Computed values

Task: estimate the DFT-r2SCAN result for BaZnOS (Cmcm, orthorhombic).
Answer: energy of formation -2.06 eV/atom